crystal	space group	method	result
NaTlSe2	I41/amd	hybrid DFT (HSE06)	calculated E$_{g}$^dir 1.38 eV
Zn2ScSbO6	R3	hybrid DFT (HSE06)	calculated E$_{g}$^dir 4.58 eV; mass density 5.90 g/cc
SbOF$_{3}$	Cmc2$_{1}$	hybrid DFT (HSE06)	calculated E$_{g}$^dir 4.39 eV
NaTiO(PO$_{4}$)	Cc	PBE0	calculated E$_{g}$^dir 5.86 eV; mass density 3.32 g/cc
LiAlS$_{2}$ (lithium aluminum disulfide)	I-42d	hybrid DFT (HSE06)	calculated E$_{g}$^dir 4.60 eV; mass density 2.05 g/cc
CsNaPdP$_{2}$	Cmcm	hybrid DFT (HSE06)	calculated E$_{g}$^dir 1.40 eV
cubic perovskite AgZnF$_{3}$	-	hybrid DFT (HSE06)	calculated E$_{g}$^dir 4.53 eV; mass density 5.85 g/cc
La$_{3}$(B$_{3}$O$_{6}$)(BH$_{4}$)$_{2}$(BO$_{3}$)(OH)	Pm	hybrid DFT (HSE06)	calculated E$_{g}$^dir 5.00 eV; mass density 2.93 g/cc; energy relative to competing phases 120 meV atom⁻¹